DFT results

- dissociation of adsorbed SiBr3CH3 to adsorbed SiBr3 and CH3 on Sc/Si-terminated ScSi(010) (c < a < b setting): harmonic transition-state theory on optB88-vdW//rev-vdW-DF2 (remark: the same calculation in rev-vdW-DF2 missed its lab check on barriers; it probably has a faster way to split; only an estimate, as no saddle converged; a reactant or product has no intact minimum) log10 of the reverse rate constant in s⁻¹ at 300 °C, per site at unit coverages 4.0
- bare W(110), one impact of a neutral 50 eV Ar atom, incident along the normal, on a line that passes 1.57 Å from W at the top and 1.69 Å from W at the top, slab at 0 K, at the moment of the greatest force on the projectile: PBEsol on r2SCAN geometries (remark: not checked against measurements; one trajectory, not a mean) PE vs. resting slab + distant projectile 31.74 eV
- silylated α-cristobalite SiO2(101) (OSiMe3 coverage 2.4 nm⁻², OH coverage 2.4 nm⁻²), loss peak (mostly the antisymmetric C-H stretch of CH3 bonded to Si) in the infrared difference spectrum (after less before, reacting groups only, field normal to the surface, 20 cm-1 line width) of the step O-H* + HfCl4 → O-HfCl3* + HCl, lateral cell size 1.6 nm²: r2SCAN+rVV10 (remark: not checked against measurements; one of several forms of this termination; the product may have lower forms) infrared (IR) absorption intensity lost per simulation cell, as for one line of the same height 8.1 km/mol
- hydroxylated wurtzite ZnO(0001) (5.6 bridging OH/nm²), surface O atom (bonded to H and Zn, and to In of the adsorbate; 0.6 Å above the adsorbate-free surface's top heavy atom) beside the adsorbed product of the step O-In(NMe2)2* + H2O → O-In(NMe2)(OH)* + HNMe2 (earlier: In(NMe2)3 monomer binds at O-H and loses NMe2 as HNMe2), areal coverage of 0.92 per square nanometer: r2SCAN on r2SCAN+rVV10 geometries (remark: the slab has an unscreened polarization field; the product may have lower forms) O Bader charge (ground state) -1.30 e, Bader atomic charge q(O) in the core-hole final state, hole charge counted -0.81 e
- wurtzite gallium(III) nitride, Be substitutional on Ga complexed with a Mg substitutional on Ga, charge -1, spin 1/2, about C1 symmetry, nucleus: Ga with 4 N at 1.94 to 1.96 Å, 3.43 Å from the atom with the most spin: r2SCAN on HSE06 geometries C_Q(⁶⁹Ga) -8.61 MHz, atomic spin population (Voronoi partitioning) -0.003 electrons
- 2H-MoSe2 (P63/mmc) with 6.25% of the Se atoms replaced by Te (2.0×10²¹ cm⁻³), bulk layered compound, periodic impurities in the neutral charge state, lattice vectors from r2SCAN+rVV10 before doping, SOC off: HSE06 on r2SCAN+rVV10 geometries (remark: not checked against measurements) conduction band velocity renormalization v/v_undoped at the nominal Fermi level for one electron per dopant (corrected for Brillouin-zone folding) 1.01, conduction-band unfolding weight at the nominal Fermi energy for one electron per impurity 97 %, fraction of conduction-band weight on tellurium at the level one electron per dopant would fill to 2.0 %, contribution of the replaced host atom to the conduction band before doping, at the Fermi level for one electron per dopant 1.0 %
- amorphous In-Ga-Zn-O (In:Ga:Zn = 5:1:6), O atom (neighbours Zn at 1.96 Å (which has 4 O), Zn at 1.98 Å (4 O), Zn at 2.03 Å (5 O), In at 2.14 Å (5 O)), quenched, defect-free, sample ID 7, 1 eV broadening applied, energy calibrant: measured ZnO peak: r2SCAN with half a core hole (remark: not checked against measurements; a learned potential made the glass) O K-edge absorption cross section at the 1st of 2 peaks 1.43 Mb, absolute height of the 2nd of 2 peaks in the oxygen K-edge absorption spectrum 0.63 Mb
- decomposition of adsorbed CHCCH to adsorbed CHC and adsorbed CH on Hf/N-terminated HfN(100): harmonic transition-state theory on rev-vdW-DF2 (remark: this method missed its lab check on barriers; the saddle is mainly another motion than the bond's breaking) decadic logarithm of the forward rate coefficient in s⁻¹ at 200 °C -11.4, decadic logarithm of the forward rate coefficient in s⁻¹ at 300 °C -7.1, decadic logarithm of the forward rate coefficient in s⁻¹ at 400 °C -4.1, log10 of the reverse rate constant in s⁻¹ at 300 °C, per site at unit coverages 4.5
- amorphous In-Ga-Zn-O (In:Ga:Zn = 2:1:2), Zn atom (neighbours O at 1.98, 2.00 and 2.02 Å; H at 1.65 Å; nearest metal Ga at 2.94 Å; 1.65 Å from the defect) at an O vacancy holding one H (charge +1; as H on metal; the missing O was bonded to 1 Ga and 3 Zn; nearest metals Zn at 2.0 Å, Zn at 2.2 Å, Ga at 2.3 Å, Zn at 2.7 Å and Zn at 3.3 Å): LAK on r2SCAN geometries (remark: such values missed their lab check; a learned potential made the glass) C_Q(⁶⁷Zn) -18.6 MHz, electric field gradient asymmetry parameter 0.17
- B1 magnesia, Li substitutional on Mg complexed with a Na substitutional on Mg, lowest-energy structure taken separately for each charge: HSEsol (remark: not checked against measurements) relaxation volume of the defect with charge 0 5.8 Å^3
- AlIr (space group No. 221), Nb diffusion by exchange with a vacancy, on the Ir sublattice, in a pair with one Ir vacancy: optB86b-vdW on r2SCAN geometries magnetic moment of Nb at the transition state 0 μB
- slab model of the orthorhombic Pca21 Hf0.5Zr0.5O2 (001) surface (free-standing, 6 cation layers), polar axis c, Hf and Zr in alternate planes, with 1 × (O replaced by N on the positive face and H⁺ added on the negative face) per 26 Å² cell: r2SCAN+rVV10 (remark: not checked against measurements) expansion (+) or contraction (−) of the 1–2 cation layer spacing relative to bulk (numbering starts at the face the polarization points toward) -12.8 %, expansion (+) or contraction (−) of the 2–3 cation layer spacing relative to bulk (numbering starts at the face the polarization points toward) 1.6 %, expansion (+) or contraction (−) of the 3–4 cation layer spacing relative to bulk (numbering starts at the face the polarization points toward) -0.8 %
- rhombohedral bismuth triselenide, Sr substitutional on Bi, dopant-favourable growth limit, (Δμ_Sr, Δμ_Bi) = (-4.82, -1.09) eV with respect to the elements: r2SCAN+rVV10 with HSE06 band edges + a hydrogenic model with r2SCAN's band mass (remark: not checked against measurements) formation energy E_f of the defect with charge 0 for a Fermi level at the top of the valence band 0.92 eV
- Sr,Mo co-doped antipolar orthorhombic Pbca HfO2 with 3.12% Sr and 3.12% Mo on the cation sites, cell and ions relaxed to zero stress, single Hf30SrMoO64 SQS cell: PBEsol (remark: not checked against measurements) shortest pseudocubic lattice parameter 5.004 Å, intermediate pseudocubic lattice constant 5.061 Å, longest cell edge in the pseudocubic setting 5.225 Å
- NbN (niobium mononitride) (space group No. 187), Ir substitutional on N, Δμ_i ≤ 0 and vacancy E_f ≥ 0 as the only bounds on the rich limits, no limits from other compounds: r²SCAN (remark: not checked against measurements) solution energy of Ir under Nb-rich conditions, relative to bulk Ir 6.92 eV, solution energy of Ir under N-rich conditions, relative to bulk Ir 9.58 eV
- zinc-blende GaAs (space group F-43m), W on Ga's site, net spin 2 μB at charge +1 and 1 μB at charge 0: DD-r2SCAN (remark: the spin is unsure) (+1/0) charge transition level above the VBM 0.97 eV, (+1/0) charge transition level below the CBM 0.38 eV
- reaction Al(Me-amd)Cl2* → AlCl2* + Me-amd* on Al/Cu-terminated θ-CuAl2(101), Me-amd: N,N'-dimethylacetamidinate: harmonic transition-state theory on RPBE//rev-vdW-DF2 (remark: a lower minimum than the products' lies just after the saddle) log10 of the reverse rate constant in s⁻¹ at 300 °C, per site at unit coverages 11.8
- Ti45W30N25 with an amorphous structure, from a melt-quench simulation: LDA on PBEsol geometries (remark: its elements have begun to separate, so it may depend on the cell's size; a learned potential made the glass) N(E_F) 0.69 states/(eV atom)
- β-gallia (space group No. 12), interstitial Fe, 1 × 10^20 defects per cm^3, each with charge +3 and 5 unpaired electrons, no scattering by free carriers, mean over crystal directions: r2SCAN + T-matrix and Boltzmann transport (remark: this method missed its lab check on dopants that give free carriers; the defect's scattering is probably a little low; leaves out scattering by the defect's spin or reorientation) lattice thermal conductivity κ_L at 200 K 17.0 W/(m K), lattice thermal conductivity κ_L at 400 K 9.49 W/(m K), lattice thermal conductivity κ_L at 600 K 6.79 W/(m K)
- the reaction Ru(hfac)2(CO)2* → Ru(hfac)(CO)2* + hfac* on Ru(0001) precovered with 5.0 H per nm², 1.59 nm² cell, hfac: hexafluoroacetylacetonate: optB88-vdW//rev-vdW-DF2 (remark: the same calculation in rev-vdW-DF2 missed its lab check on clean surfaces' barriers; the search may have missed a lower arrangement of the layer; any barrier to entering the layer is left out; DFT didn't follow the whole path) E_TS − E(gas-phase reactant) -2.51 eV
- monoclinic ZrO2(010) between TiN(001) electrodes, N atom (bonded to 5 Ti at 2.05 to 2.15 Å and 1 Al at 2.32 Å; bonded to the added Al; in the electrode's outer plane) at Al on Zr's site (2.4 Å into the monoclinic ZrO2(010) from the electrode's outer plane) in a stack: PBEsol ΔSCF on r2SCAN geometries (remark: atoms' shifts narrowly missed their lab check; one small model of the interface; the stack has a lower, rebuilt form; includes a wider rearrangement of the stack; the stack's own moments are left out) N 1s core-level shift relative to the same atom in the defect-free structure -0.20 eV, N 1s chemical shift due to initial-state effects, relative to the same atom in the defect-free system -0.23 eV, final-state (screening) contribution to the N 1s binding energy shift relative to the same atom in the defect-free structure 0.03 eV
- an N dangling bond (backed by two Si) near the interface of Si3N4 on Si(001), 1.6 Å into the amorphous Si3N4 from interface 2, total charge -1, reaction: N-H → bare N + H in a nearby bond: HSE06 (remark: one path at one site in one model; the bonds that change differ from those named; the products have a lower arrangement; not checked against measurements) reverse energy barrier 0.30 eV
- F-modified TiN(100) (1.4 F nm⁻² added to the bare surface), recoil ejection of TiF from the surface, whole TiF group kicked along the outward surface normal, 5 Ti–N bonds to the surface, group's Ti atom 1.83 Å below the topmost atom, 0.71 nm² cell, 0 K: r2SCAN molecular dynamics (remark: not checked against measurements) outward E_kin of TiF after escape (estimate for 8.762 eV recoil) 0.05 eV, outward E_kin of TiF after escape (estimate for 9.244 eV recoil) 0.47 eV, outward E_kin of TiF after escape (estimate for 11.86 eV recoil) 3.13 eV
- o-HfO2(100)/a-SiO2 heterostructure, O atom (bonded to 1 H at 0.96 Å, 1 Si at 1.67 Å and 1 Hf at 2.30 Å; bonded to the added H; 0.9 Å into the amorphous SiO2 from the interface) at interstitial H (charge +1; 1.4 Å into the amorphous SiO2 from the interface) in a stack: r2SCAN ΔSCF on HSE06 geometries (remark: atoms' shifts narrowly missed their lab check; one small model of the interface) O 1s core-level shift relative to the same atom in the defect-free structure 3.46 eV
- the aqueous cleavage of the Si-C bond of Si(OH)3-CH2Si(OH)3 (a cluster model of SiC or SiCO) by F⁻, 3 further explicit waters, etchant at 1 mol/L, associative path: ωB97M-V/C-PCM//B3LYP-D4 (remark: this method missed its lab check) ΔG of the reactant complex vs. separated reactants (25 °C) 2.8 kJ mol⁻¹, relative Gibbs energy of TS1 (Si-F formation, 25 °C, separated reactants taken as zero) 35.1 kJ mol⁻¹, ΔG(separated reactants → intermediate adduct) at 25 °C 30.9 kJ mol⁻¹, Gibbs energy of the Si–C cleavage/H-transfer transition state (TS2) at 25 °C measured from the reactants at infinite separation 115.9 kJ mol⁻¹, relative free energy of the product complex (PC) at 25 °C, with the sum of the isolated reactants set to zero -78.3 kJ mol⁻¹
- reconstruction of clean monoclinic HfO2(001) in which 2 Cl were then put in place of O at 0.9 per nm², recoil ejection of HfCl from the surface, HfCl launched as a whole with 20.65 eV along the outward normal, its Hf having 4 bonds to surface O and lying 1.77 Å below the outermost atom, 1.06 nm² surface cell, T = 0 K, single trajectory: r2SCAN molecular dynamics (remark: may be off, as the trajectory didn't conserve energy well) HfClO2 exit angle relative to the normal as it clears the surface 50 deg, in-plane centre-of-mass kinetic energy of the HfClO2 group as it comes free 1.40 eV, rovibrational kinetic energy of HfClO2 as it clears the surface 0.45 eV, slab kinetic energy as HfClO2 clears the surface 3.49 eV, maximum slab-atom displacement d_max as the HfClO2 clears the surface 0.71 Å
- amorphous Si2N2O with 1.7 NH2, 3.4 OH and 3.4 NH per nm², after replacing 3.4 OH per nm² by Br, 1.18 nm² cell: r2SCAN+rVV10 (remark: one patch of a glass that a learned potential made; the starting surface has a lower form) mean QTAIM (Bader) atomic charge of added Br bonded to 1 Si -0.74 e, average Br-Si distance for added Br with 1 bonded Si neighbors 2.227 Å
- H_i in a-In-W-O (In:W = 5:1), 165-atom supercell, sample 4: HSE06 (relaxed in HSE06) + transition-state theory with r2SCAN prefactors (remark: a learned potential made the glass; the activation energy is too high, to judge by measurements on In-Ga-Zn oxides) E_a of defect diffusion in charge state +1, 100–400 °C 1.30 eV, log10 of the Arrhenius prefactor of the diffusivity in cm²/s for charge +1 between 100 and 400 °C -1.5
- added argon atom in amorphous Ta36Si14N50, in one cell, at the highest saddle of the easiest endless path, with nearby atoms N 2.45, N 2.46, Ta 2.52, N 2.54, N 2.56, Ta 2.58, Ta 2.64, Ta 3.09 Å away, without zero-point energy: RPBE on rescaled r2SCAN geometries (remark: not checked against measurements; the chain of hops may not join up in DFT; for H in metallic glasses such barriers are mostly above the measured ones; a learned potential made the glass) activation energy of permeation per atom, from Ar gas 8.18 eV
- zircon-type ZrSiO4, vacant O site complexed with a vacant O site, charge +1, spin 1/2, about C2v symmetry, nucleus: Zr with 7 O at 2.05 to 2.25 Å, 3.7 Å from the atom with the most spin, mean of 2 alike: PBEsol on HSE06 geometries (remark: hardly checked against measurements for such a metal; much of the isotropic part may be the PAW potential's error; the isotropic part is numerically unsure by about 3 MHz; the orbital term is left out, and may be large; the isotropic part lacks core polarization) a_iso(⁹¹Zr) -13.3 MHz
- S diffusion along the fcc Rh Σ3[1-10](112) STGB: PBEsol (remark: the same calculation in r2SCAN missed its lab check) diffusion activation energy along [1-10], including any defect formation 0.86 eV, diffusion activation energy along [11-1], including any defect formation 2.60 eV, activation energy in the easiest direction minus the bulk value -1.65 eV, Q_gb,min − Q_bulk + E_seg -2.97 eV
- cubic diamond (carbon), substitutional Hf dopant, charge +1, spin 1/2, about Cs symmetry, nucleus: Hf with 12 C at 1.89 to 2.66 Å, part of the defect, 1.89 Å from the atom with the most spin: HSE06 atomic spin population (Voronoi partitioning) 0.133 electrons, net s-electron spin within the atom's projector augmented-wave sphere -0.001 electrons, atomic p spin population ρ_p (PAW sphere) 0.018 electrons, atomic d spin population ρ_d (PAW sphere) 0.170 electrons